the reaction 3 MoO2F2(g) + 2 CH3CH2I(g) → Mo(s) + 2 MoOF3(g) + 4 CO(g) + 5 H2(g) + 2 I(g) was studied in CCSD(T) with measured sublimation enthalpies, where its ΔH_298K for the reaction equals 8.36 eV. Within scalar-relativistic r2SCAN, the Li–Sb pair (neutral atoms, isolated) (lowest electronic state found, classical scattering by the repulsive part of the potential, by centre-of-mass energy) (remark: not checked against measurements) is found to have a σ_m at 100 eV of 2.23 Å², a σ_m at 300 eV of 1.18 Å², a σ_m at 1000 eV of 0.490 Å² and a σ_m at 3000 eV of 0.196 Å². Within r2SCAN with HSE06 band edges, Co_Zn in Se1 Zn1 (remark: less sure for a partly filled d or f shell; the host's gap may be too narrow; this method missed its lab check) is found to have a (0/1-) charge transition level above the VBM of 2.23 eV and a (0/1-) charge transition level below the CBM of 0.20 eV. Within r2SCAN+rVV10, yttrium-doped wurtzite Al0.67Sc0.33N (16.7% of cation sites) ((0001) film at +3% biaxial strain, one quasi-random Al24Sc16Y8N48 cell) (remark: not checked against measurements; functionals disagree widely) is found to have an ε_⊥^S (static, E ⊥ c) of 11.32 and a static dielectric constant along c at fixed strain of 20.76. Within LAK on r2SCAN geometries, an O atom (bonded to 2 In and 2 Zn; 3.25 Å from the defect) at interstitial H (charge -1; as H on metal; nearest metals Zn at 1.7 Å, In at 2.1 Å, Zn at 2.3 Å, Ga at 2.6 Å and In at 3.2 Å) in amorphous indium gallium zinc oxide with an atomic ratio of In:Ga:Zn = 1:1:2 (remark: such values missed their lab check; a learned potential made the glass; usually not the lowest form at this charge) is found to have an oxygen-17 quadrupolar coupling C_Q of -3.40 MHz. the reaction Co(EtCp)* → Co* + (EtCp)* on Si-terminated CoSi2(111) was studied in harmonic transition-state theory on r2SCAN+rVV10//rev-vdW-DF2 (remark: the same calculation in rev-vdW-DF2 missed its lab check on barriers; no saddle was found on the path), where its log₁₀ of the forward rate constant k_f (s⁻¹) at 200 °C equals -2.0, its log₁₀ of the forward rate constant k_f (s⁻¹) at 300 °C equals 0.8, its log₁₀ of the forward rate constant k_f (s⁻¹) at 400 °C equals 2.8 and its log₁₀(k_−1/s⁻¹), reverse step, per site with θ = 1 for each reacting adsorbate, T = 300 °C equals 8.1. Ga replacing Al near the interface of an amorphous Al2O3 layer on amorphous InGaZn4O7 (5.2 Å into the amorphous Al2O3 from interface 1, at a site bonded to 4 O, Fermi level at the VBM of amorphous InGaZn4O7, against α-Ga and fcc Al) was studied in r2SCAN (remark: one site in one model; not checked against measurements), where its E^f (q = 0) equals 2.99 eV. HfO2 (polar orthorhombic, No. 29) doped with Y on 3.12% of cation sites and F on 1.56% of anion sites (stress-free, one quasi-random Hf31YO63F cell) was studied in r2SCAN+rVV10, where its unit-cell volume per cation site equals 33.31 Å³ and its mean polar displacement of the anions from their fluorite sites equals 0.284 angstrom. Within r2SCAN+rVV10, a single N adatom on bare tetragonal W2N(001), of the β-Mo2N type (remark: not checked against measurements; the adatom is metastable, as it's lower once it enters or rearranges the surface; the slab's magnetism may be an artefact; the surface is metastable, as it has a lower form) is found to have a ΔE_ads from the free atom (negative = exothermic) of -5.871 eV. Within r2SCAN+rVV10, a single In adatom on clean ZrN(100) (unreacted with the surface) (remark: this method missed its lab check) is found to have a binding energy relative to the free atom (positive = bound) of 2.60 eV. an isolated pair of neutral Sb and La atoms (lowest electronic state found, classical scattering by the repulsive part of the potential, La striking Sb at rest, by laboratory energy) was studied in scalar-relativistic r2SCAN (remark: not checked against measurements), where its nuclear stopping power per unit atomic number density at 214 eV equals 666 eV Å², its nuclear stopping power per unit atomic number density at 642 eV equals 1230 eV Å², its nuclear stopping power per unit atomic number density at 2141 eV equals 2270 eV Å² and its nuclear stopping power per unit atomic number density at 6422 eV equals 3630 eV Å². Bi on As's site in zinc-blende AlAs [F-43m] was studied in DD-RSH-CAM (remark: not converged with the cell's size; spin-orbit coupling matters here, and is left out), where its (1+/0) charge transition level above the VBM equals 0.19 eV and its (1+/0) charge transition level below the CBM equals 2.04 eV. Within r2SCAN, Mg_Si in 4H-SiC [P63mc, hexagonal] (on the quasi-cubic site of Si, net spin 2 μB at charge 0 and 1 μB at charge -1) (remark: this method missed its lab check) is found to have a (0/1-) charge transition level above the VBM of 0.44 eV and a (0/1-) charge transition level below the CBM of 2.17 eV. An In atom (neighbours O at 2.08, 2.09, 2.17, 2.18 and 2.23 Å; nearest metal Ga at 2.96 Å; 4.73 Å from the defect) at an O vacancy holding one H (charge 0; as H on metal; the missing O was bonded to 3 In and 1 Ga; nearest metals In at 1.9 Å, Zn at 2.1 Å, In at 2.3 Å, Ga at 3.0 Å and Ga at 3.5 Å) in a-InGaZnO4 (low density, 5.53 g/cc) was studied in LAK on r2SCAN geometries (remark: not checked against measurements; a learned potential made the glass; the isotropic part lacks core polarization; this form is never the stable one in HSE06), where its isotropic hyperfine interaction with the indium-115 nucleus equals 111 MHz, its ¹¹⁵In HFCC (smallest-magnitude principal component) equals 108 MHz, its intermediate-magnitude principal value of the ¹¹⁵In hyperfine tensor equals 109 MHz and its largest-magnitude eigenvalue of the In-115 hyperfine matrix equals 115 MHz. Bis(ethylbenzene)molybdenum adsorbed on a full inhibitor layer of aniline (bound by aniline → C6H6N* + ½ H2; 2.0 per nm²), less one molecule per cell, on bare (110) face of tungsten (1.48 nm² cell) was studied in transition-state theory on r2SCAN+rVV10 (remark: not checked against measurements; a structure isn't fully relaxed; with estimated vibrations), where its Arrhenius E_des for intact molecular desorption at 250 °C equals 3.72 eV, its log10(ν_des / s⁻¹) for desorption of the intact molecule at 250 °C equals 19.9, its log10(k_des/s⁻¹) for molecular desorption at 150 °C equals -24.5, its log10(k_des/s⁻¹) for molecular desorption at 250 °C equals -16.0 and its log10(k_des/s⁻¹) for molecular desorption at 350 °C equals -10.2. the gas-phase dissociative ionization e⁻ + P(OMe) → P + OCH3⁺ (rearranged) + 2 e⁻ was studied in r2SCAN-D4//ωB97X-D3(BJ) (remark: not checked against measurements), where its E_th (thermochemical, 0 K) equals 10.63 eV. W at the Mo(110)/TiN(111) coincidence interface with N-terminated TiN (one solute atom per 0.98 nm², matched at 14:13 surface cells, rotated by 0.8°, TiN strained by 0.2% and -2.7%) was studied in PBEsol (remark: the same calculation in r2SCAN missed its lab check; an idealized interface, with no sites tried inside the TiN; the fracture surfaces are metastable), where its change in ideal work of separation per segregant atom, Rice-Wang thermodynamic model, segregant on the Mo fracture surface (negative if embrittling) equals 0.00 eV. the gas-phase dissociative electron attachment e⁻ + Me2C=CH2 → CH3C(CH2)2 + H⁻ (parent molecule: isobutene) was studied in r2SCAN-D4//ωB97X-D3(BJ) (remark: not checked against measurements), where its E_th (thermochemical, 0 K) equals 2.82 eV. Within PBEsol, Si at the Cu(111)/Ta2N(0001) coincidence interface (trigonal Ta2N, Ta-terminated) (one solute atom per 0.72 nm², matched at 13:9 surface cells, rotated by 13.9°, Ta2N strained by -1.2% and -1.2%) (remark: not checked against measurements; an idealized interface, with no sites tried inside the Ta2N) is found to have an impurity segregation energy from substitutional solution in bulk copper, energetically most favourable site (negative if bound) of -0.40 eV. The reaction HfCl4 → HfCl3* + Cl* at a full inhibitor layer of 2,2,6,6-tetramethyl-3,5-heptanedione (enol) (bound by Hthd → C11H19O2* + ½ H2; 1.9 per nm²), less one molecule per cell, on bare Ru(0001) (1.57 nm² cell, gas at 10 Pa) was studied in transition-state theory on optB88-vdW//r2SCAN+rVV10 (remark: not checked against measurements; with estimated vibrations), where its Arrhenius activation energy E_a with the adsorbed state as initial state, T = 250 °C equals 0.15 eV, its log k (base 10, k in s⁻¹) for the surface reaction from the adsorbed state at 250 °C equals 11.6, its lg(k_rev/s⁻¹), T = 250 °C equals 11.4 and its log10 of the forward rate per site in s⁻¹ at 250 °C, ignoring the reverse reaction equals 4.1. lanthanum and niobium co-doped tetragonal-phase HfO2 (P42/nmc), at 3.12% and 3.12% of cation sites, respectively (stress-free, one quasi-random Hf30LaNbO64 cell) was studied in r2SCAN+rVV10 (remark: the tetragonal cell is distorted, and is tetragonal only on average), where its average effective coordination number of La equals 7.7, its d_mean(La), bond length equals 2.399 angstrom, its average effective coordination number of Hf equals 6.6, its d_mean(Hf), bond length equals 2.132 angstrom, its average effective coordination number of Nb equals 4.4 and its d_mean(Nb), bond length equals 1.920 angstrom. Within r2SCAN, the B20 CoSi(001) / 4 atomic planes of rock-salt TiN(001) / B20 CoSi(001) junction (listed from the bottom up, matched at 1:2:1 surface cells, strained by up to 2.4%, each crystal's close-packed rows turned from the last one's by 23° then 23°) (remark: this method missed its lab check; an idealized interface) is found to have a work of adhesion at the upper TiN/CoSi interface of 2.04 J/m². Within PBE0-D3(BJ)/SMD//B3LYP-D4, the aqueous cleavage of the Si-N bond of Si(NHSiH3)2F-NHSiH3 (a cluster model of silicon nitride) by HF2⁻ (3 further explicit waters, etchant at 1 mol/L, associative path) (remark: this method missed its lab check) is found to have a free energy of the product complex with respect to the isolated reactants at 25 °C of -30.6 kJ mol⁻¹. Within r2SCAN, the N-for-O substitution in amorphous Ga-Zn oxide with 2 Ga to every 1 Zn (at an O site originally bonded to Ga at 1.81 Å, Ga at 1.88 Å, Zn at 1.99 Å, Fermi level at the conduction band minimum, against ½N2 and ½O2) (remark: a learned potential made the glass; not checked against measurements, and a related check on crystals missed; one site in one model) is found to have a defect formation energy E^f[X^q] for q = +1 of 5.85 eV and a defect formation energy E^f[X^q] for q = -1 of 3.77 eV.